Q: What does LDA (VWN) give for ReTe2 (rhenium ditelluride) [No. 194]?
A: The density of states within about 0.4 eV of the Fermi energy is 0.757 states/eV per atom.

Q: What does WC give for TiAlB4 [No. 191] (1/1 SL)?
A: The density of states within about 0.4 eV of the Fermi energy is 0.239 states/eV per atom.

Q: What does vdW-DF-C09 give for Hf4PdCu [No. 65]?
A: The density of states within about 0.4 eV of the Fermi energy is 0.621 states/eV per atom.

Task: estimate the r2SCAN result for ZrTa3Al2 [No. 42].
Answer: density of states within about 0.4 eV of the Fermi energy 0.498 states/eV per atom

Q: What does PBEsol give for MnIr5 [No. 65]?
A: The density of states within about 0.4 eV of the Fermi energy is 0.902 states/eV per atom, the spin polarization near E_F is 20.06 % and the highest spin magnetic moment among all atomic sites is 2.221 μB.

Task: estimate the PBEsol result for Cu2Al3 [No. 164].
Answer: density of states within about 0.4 eV of the Fermi energy 0.263 states/eV per atom

Q: What does HSE06 give for HfPdNiZn [No. 216]?
A: The density of states within about 0.4 eV of the Fermi energy is 0.466 states/eV per atom.

Q: What does PBEsol give for Sr4Hg3Ga [No. 25]?
A: The density of states within about 0.4 eV of the Fermi energy is 0.824 states/eV per atom.

Task: estimate the OFR2 result for Zr2TaBi [No. 123].
Answer: density of states within about 0.4 eV of the Fermi energy 0.684 states/eV per atom

Q: What does WC give for Ni2Ga2Al [No. 164]?
A: The density of states within about 0.4 eV of the Fermi energy is 0.280 states/eV per atom.

Task: estimate the optB88-vdW result for Ca2Pd4SnGeSi2 [P4mm] (1 + 1 superlattice).
Answer: density of states within about 0.4 eV of the Fermi energy 0.507 states/eV per atom

Q: What does r2SCAN give for B2 HfRu [No. 221]?
A: The density of states within about 0.4 eV of the Fermi energy is 0.213 states/eV per atom.